Calculated properties

1. Te-site-doped 2H-MoTe2 (P63/mmc) with an atomic ratio N/(Te + N) of 2.08% (5.4×10²⁰ cm⁻³), layered bulk, periodic dopants (q = 0), undoped r2SCAN+rVV10 cell, w/o SOC: r²SCAN on r²SCAN+rVV10 geometries (remark: not checked against measurements; its carriers are neither clearly free nor bound; the valence band edge is ill-defined) calculated center of gravity of the minority-spin in-gap impurity band relative to the valence-band maximum 0.26 eV, calculated E_min − EV for the minority-spin impurity band in the band gap 0.19 eV, calculated minority-spin in-gap impurity band maximum above the valence band edge 0.33 eV, occupancy of the minority-spin in-gap impurity band 17 %, projection of the spin-down (minority) in-gap impurity band onto the N atom 8 %, degree of localisation of the minority-spin in-gap impurity band on the atoms neighbouring N 13 %
2. luzonite Ga3AlAs4, Ta interstitial defect, alloy with ordered site occupancies: DD-RSH-CAM (remark: a lower state may be missing; this method missed its lab check on levels) emission linewidth at 300 K for hole capture by the +1 charge state 0.22 eV
3. TiO2 in the amorphous state, reaction Ti-O + H2S → Ti-SH + H-O of one molecule with one Ti-O bond, for the bond that gave the lowest TS in the search: r²SCAN+rVV10 (remark: barely checked against measurements; a learned potential made the glass; probably about 0.2 eV too low, to judge by coupled cluster on molecules; the search is unsure in glasses with a metal; the molecule may have easier ways to react; the attacked bond doesn't fully break; includes the molecule's move from another atom, where it may react more easily) energy barrier relative to the most stable pre-reaction complex at the bond 0.41 eV
4. disilicon dinitride oxide (space group Cmc2_1), antisite N on the O sublattice, spin magnetic moments of 2 and 1 μB in charge states +1 and 0, respectively, metastable in charge state 0: HSE06 (remark: the carrier changes its orbital on the way; such barriers missed their lab check, and real ones can be far lower) classical thermal barrier for hole capture from the 1D configuration-coordinate model, starting charge state 0 0.09 eV
5. purple plague (space group Fm-3m), V_Au–Ar complex, nearest neighbors of Ar: 8 Al: r²SCAN+rVV10 on rescaled r²SCAN geometries (remark: not checked against measurements) Eb of interstitial Ar to the vacancy (no ZPE, Eb > 0 for attraction) 2.42 eV, trapping energy of interstitial argon at the vacancy (positive if trapping is favourable, including r2SCAN zero-point energy) 2.43 eV
6. pristine Ru(0001), band of the skeletal bend at N bonded to two C and two Ru (mixed with the skeletal bend at Ru bonded to N and 9 Ru; the 3rd highest in wavenumber of 3 such; one mode per cell) at the reacting site before the step NMe2* → MeN=CH2* + H* (earlier: NMe2 is adsorbed alone), supercell cross-section 1.0 nm²: r²SCAN+rVV10 (remark: such values missed their lab check in r2SCAN+rVV10) ω_harm 302 cm⁻¹, harmonic freq. (deuterated, H → D) 277 cm⁻¹
7. InGaZnO4 in the amorphous state, reaction Ga-O + NH3 → Ga-NH2 + H-O of one molecule with one Ga-O bond, for a representative 1.84 Å bond between the Ga under attack (bound to 4 O) and the leaving-group O (bound to 2 Ga and 1 Zn, at 111° and 113° to the bond): r²SCAN+rVV10 (remark: barely checked against measurements; a learned potential made the glass; other bonds change too; probably about 0.2 eV too low, to judge by coupled cluster on molecules; the search is unsure in glasses with a metal; the attacked bond doesn't fully break) reaction barrier measured from the free molecule and the empty glass 2.56 eV
8. tungsten disilicide (space group I4/mmm), V_Si–Cl complex, 5 W and 5 Si around Cl, counting Si vacancy formation relative to pure Si, Cl supplied by HCl with loss of H2: r²SCAN+rVV10 on rescaled r²SCAN geometries (remark: not checked against measurements; vacancy energies converge slowly with the cell's size in this crystal) dissolution energy neglecting zero-point vibrations 4.97 eV, solution energy including r2SCAN zero-point energy 4.97 eV
9. Ni atom inserted into amorphous La2Hf2O7, q = -1, midgap Fermi level, mean over the most stable site in each supercell: r2SCAN (remark: not checked against measurements; a learned potential made the glass) solution energy relative to bulk Ni 3.22 eV, formation energy with μ_Ni set to the energy of an isolated Ni atom -1.37 eV
10. amorphous indium gallium oxide with an atomic In:Ga ratio of 1:5, In atom (bonded to 6 O; 3.63 Å from the defect) at an O vacancy holding one H (charge +1; as H on metal; the missing O was bonded to 1 In and 2 Ga; nearest metals Ga at 1.7 Å, Ga at 1.8 Å, In at 2.6 Å, Ga at 3.3 Å and In at 3.7 Å): r2SCAN (remark: such values missed their lab check, which had only other elements; a learned potential made the glass; the sign means little, as η is near 1) ¹¹⁵In nuclear quadrupole coupling constant (C_Q) -186 MHz, asymmetry parameter of the nuclear quadrupole interaction 0.94
11. AlN(0001), with three F for every four top Al atoms, surface Al atom (bonded to F and 3 N; 1.7 Å below the adsorbate-free surface's top heavy atom) beside intact adsorbed InMe3, coverage 1.00 per nm²: PBEsol ΔSCF on r²SCAN+rVV10 geometries (remark: its lab check passed, but had no case like this; the slab has an unscreened polarization field; partly dissociated, with a bond stretched by over 18%; the slab's own field lowers the top's lines by roughly 0.55 eV against the substrate's; at best metastable, as a reacted form is lower; a bond of the surface opens) binding energy offset of the aluminum 2p3/2 photoemission peak from the substrate's own peak -0.48 eV
12. monoclinic zirconia, Sn incorporated on the Zr sublattice, charge -1, spin 1/2, about C1 symmetry, nucleus: O with 3 Zr at 2.11 to 2.23 Å and 1 Sn at 2.37 Å, 2.37 Å from the atom with the most spin: r²SCAN on HSE06 geometries (remark: this charge is never the stable one; in a test radical the isotropic part was over 25% off the all-electron value) ¹⁷O A_iso -52.4 MHz, ¹⁷O anisotropic hfi parameter (A∥ − a)/2 -4.67 MHz
13. combined attack of HF and H3O⁺ on a HfF3-OHf(OH)3 cluster representing HfO2 with Hf–O bond rupture in aqueous medium, extra explicit H2O: 3, etchant: 1 mol/L, preassociated, pathway: metal binds incoming ligand first: LC-ωPBE-D3(BJ)/SMD//B3LYP-D4 (remark: this method missed its lab check; includes the metal's uptake of water; the metal may hold too few waters; forms with a further bridge, which can be much lower, were left out) relative Gibbs energy of TS1 (Hf-F formation, 25 °C, separated reactants taken as zero) -122.3 kJ/mol, relative Gibbs energy ΔG of the intermediate (bond uncleaved, incoming non-water group bound to the metal, 25 °C, separated reactants as zero) -196.5 kJ/mol, G(TS2) − G(separated reactants) for the Hf–O bond-breaking step at 25 °C -148.4 kJ/mol, relative free energy of the product complex (PC) at 25 °C, with the sum of the isolated reactants set to zero -188.8 kJ/mol
14. clean α-Al2O3(0001) slab, surface Al atom (bonded to 3 O, and to N of the adsorbate; 0.4 Å above the adsorbate-free surface's top heavy atom; one of 3 alike) beside intact adsorbed Al(NMe2)3, areal coverage of 0.73 per square nanometer: PBEsol ΔSCF on r²SCAN+rVV10 geometries (remark: its lab check passed, but had no case like this; partly dissociated, with a bond stretched by over 18%) binding energy offset of the aluminum 2p3/2 photoemission peak from the substrate's own peak -0.23 eV
15. gas-phase TS for protolytic formation of Ta(NH2NH)(CH3O)4 from Ta(CH3O)5 and N2H4 with release of CH3OH, singlet PES: ωB97X-D3(BJ) bond-breaking Ta···O distance 2.26 angstrom, breaking-bond Ta-O MBO 0.46, bond-breaking H···N distance 1.43 angstrom, breaking-bond H-N MBO 0.33, length of the forming Ta–N bond 2.19 angstrom, MBO(Ta···N) for the bond being formed 0.76
16. cobalt aluminide (space group Pm-3m), compression ∥ [111], all other σij = 0: r2SCAN length of the most stretched Co–Al bond at 0% compressive strain 2.442 angstrom, length of the most stretched Co–Al bond at 0.8% compressive strain 2.443 angstrom, length of the most stretched Co–Al bond at 2% compressive strain 2.444 angstrom, length of the most stretched Co–Al bond at 4% compressive strain 2.446 angstrom, length of the most stretched Co–Al bond at 6% compressive strain 2.449 angstrom, length of the most stretched Co–Al bond at 8% compressive strain 2.453 angstrom
17. amorphous In-Ga oxide (In:Ga = 3:1), In atom (bonded to 5 O; to 6 O without the defect; 2.92 Å from the defect) at interstitial H (charge -1; as H on metal; nearest metals Ga at 1.6 Å, Ga at 2.9 Å, In at 2.9 Å, In at 3.0 Å and Ga at 3.2 Å): HSE06 on r²SCAN geometries (remark: such values missed their lab check, which had only other elements; a learned potential made the glass; usually not the lowest form at this charge) ¹¹⁵In nuclear quadrupole coupling constant (C_Q) -194 MHz
18. reaction Hf(NH2)Cp2* → HfCp2(NH)* + H* on Hf/N-terminated HfN(100): harmonic transition-state theory on r²SCAN+rVV10//rev-vdW-DF2 (remark: the same calculation in rev-vdW-DF2 missed its lab check on barriers) log10 of the rate constant of the forward reaction in s⁻¹ at 200 °C 2.4, log10 of the rate constant of the forward reaction in s⁻¹ at 300 °C 4.3, log10 of the rate constant of the forward reaction in s⁻¹ at 400 °C 5.6
19. MgZn3Se4 (space group P-43m), Au on Mg's site, an ordered alloy: HSE06 max. stable charge state q 1 e, q_min (lowest stable charge state) -1 e
20. Al substituting for Si at the coincidence interface of C54 TiSi2(001) with bcc Ta(110), substituting on the most compressed Si site, one solute atom per 1.18 nm², matched at 6:15 surface cells, rotated by 10.7°, Ta strained by 1.6% and 0.2%, with a the shortest axis and c the longest: r2SCAN (remark: not checked against measurements; an idealized interface, with no sites tried inside the Ta) solute segregation energy, referenced to a substitutional site in bulk TiSi2 (negative values favour segregation) 0.12 eV
21. CH3I(a) → CH3(a) + I(a) on the Al-terminated (10-11) face of Ni2Al3: r²SCAN+rVV10//rev-vdW-DF2 (remark: the same calculation in rev-vdW-DF2 missed its lab check) forward activation barrier from the adsorbed reactant 0.16 eV, transition-state energy relative to the gas-phase reactant -0.49 eV
22. the first transition state in the aqueous cleavage of the Si-O bond of Si(OH)3-OH by OH⁻, no further explicit waters, etchant at 1 mol/L, associative path; at this point: Si-O forms: ωB97M-V/SMD//B3LYP-D4 WBI of the Si–O bond to the leaving group 0.72, net atomic charge of the silicon centre from intrinsic atomic orbitals 1.91 e, q_IAO(leaving O) -0.95 e, Wiberg bond index of the forming Si–O bond 0.21
23. BHF2(a) → BF2(a) + H(a) on the Ir(100) facet: rev-vdW-DF2 (remark: this method missed its lab check; no saddle, as the path falls straight to the products; a reactant or product has no intact minimum) top of the proposed energy profile, with the gas-phase reactant as the zero of energy -0.11 eV
24. amorphous HfO2 with 6.7 OH per nm², surface Hf atom (bonded to 6 O, and to O of the adsorbate; 3.0 Å below the adsorbate-free surface's top heavy atom) beside the adsorbed product of the step O-Hf(C5H5)(NMe2)2* + H2O → O-Hf(C5H5)(NMe2)(OH)* + HNMe2 (earlier: HfCp(NMe2)3 binds at O-H and loses NMe2 as HNMe2), coverage 0.84 per nm²: r²SCAN ΔSCF on r²SCAN+rVV10 geometries (remark: its lab check passed, but had no case like this; one small patch, and a learned potential made the glass; the product may have lower forms; less sure for a transition metal in a compound) binding energy offset of the hafnium 4f7/2 photoemission peak from the substrate's own peak 0.49 eV, Hf 4f7/2 XPS shift due to initial-state effects, measured from the substrate's own peak 0.43 eV, ΔBE_final(Hf 4f7/2) vs. substrate peak 0.06 eV
25. Ti2AlC (space group P63/mmc), Cl trapped at a vacancy of C, Cl next to 6 Ti: r2SCAN smallest ħω of the three localized Cl modes in a rigid host lattice 43 meV, second-lowest of the three local vibrational mode energies of Cl (host atoms fixed) 51 meV, highest vibrational mode energy ħω of Cl (host atoms fixed) 51 meV
26. amorphous SiO2 terminated with 2.1 OSiMe3 and 2.1 OH per nm², C atom (in C5H8O2; bonded to H and 2 C) of reacted acetylacetone (enol) (turned into C6H11O2 (with CH3 from the slab, on Si)), areal coverage of 0.69 per square nanometer: r²SCAN ΔSCF on r²SCAN+rVV10 geometries (remark: not checked against measurements; one small patch, and a learned potential made the glass; the surface is metastable, as it has a lower form; other products may be lower) C 1s core-electron binding energy shift (ΔCEBE) from the C whose bonded neighbours are H and 2 C in gas-phase H(acac) -1.42 eV, initial-state part of the C 1s shift (relative to C bonded to H and 2 C in gaseous Hacac) -0.63 eV, final-state (screening) part of the C 1s shift (relative to C bonded to H and 2 C in gaseous Hacac) -0.79 eV
27. (CH3)2NNH2(ads) on C6H6-precovered Mo(110) with a C6H6 areal density of 1.7 × 10^14 cm⁻², cell cross-section 1.75 nm^2: optB88-vdW//rev-vdW-DF2 (remark: the same calculation in rev-vdW-DF2 missed its lab check on clean surfaces) adsorption energy ΔE_ads (exothermic negative) -1.43 eV
28. dissociation of adsorbed SiF2N(CH3)2 into adsorbed SiFN(CH3)2 and F on the Co/Si-terminated CoSi2(110) surface: rev-vdW-DF2 (remark: this method missed its lab check) forward activation barrier from the adsorbed reactant 0.66 eV
29. amorphous silicon oxycarbide with 9% C and no H (modelled as Si42C10O64), reaction Si-C + HCl → Si-Cl + H-C of one molecule with one Si-C bond, at one 1.88 Å bond picked for a low transition state, with the attacked Si bonded to 2 O and 2 C, and the leaving C to 4 Si at angles of 87°, 109° and 139° to the bond: transition-state theory on r²SCAN+rVV10 (remark: not checked against measurements; the glass is a bond-switching model; rough, as the saddle's unstable mode wasn't resolved; no tunnelling or back reaction) log10 of the pre-exponential factor in s⁻¹ at 900 °C, including the zero-point contribution 11.7
30. GaN(0001), with three Cl for every four top Ga atoms, one impact of a neutral 25 eV Ar atom, incident along the normal, aimed at a point 0.1 Å from the middle of the widest gap between the top atoms, on a line that passes 0.89 Å from Ga 0.1 Å below the top and 0.96 Å from N 0.7 Å below the top, slab at 0 K, depths below the host's highest atom, negative above it: r²SCAN molecular dynamics (remark: one trajectory, not a mean) instantaneous slab kinetic energy (t = 1.2 fs) 0.00 eV, instantaneous slab kinetic energy (t = 7.1 fs) 0.00 eV, instantaneous slab kinetic energy (t = 13 fs) 0.01 eV, instantaneous slab kinetic energy (t = 19.1 fs) 0.10 eV, instantaneous slab kinetic energy (t = 25.6 fs) 0.68 eV, instantaneous slab kinetic energy (t = 32.5 fs) 2.05 eV
31. adlayer of atomic Al on Al/Cu-terminated θ-CuAl2(101), cell cross-section 1.41 nm^2: rev-vdW-DF2 (remark: not checked against measurements) mean energy of formation per adsorbate from Al(s) at 0.7 per nm² 0.02 eV, mean energy of formation per adsorbate from Al(s) at 2.1 per nm² -0.08 eV, mean energy of formation per adsorbate from Al(s) at 4.3 per nm² -0.11 eV, mean energy of formation per adsorbate from Al(s) at 12.8 per nm² -0.08 eV, mean energy of formation per adsorbate from Al(s) at 14.9 per nm² -0.04 eV
32. GaF3(01-12) at its fivefold site, reaction Ga* + 3 F* + 2 C2H6(g) → Ga vacancy + GaF(C2H5)2(g) + 2 HF(g) at a top Ga atom (originally bonded to 5 F), 2.01 nm^2 surface supercell: ωB97M-V//r²SCAN+rVV10 (remark: r2SCAN+rVV10 missed its lab check on which materials etch) ΔE_overall per atom removed 6.17 eV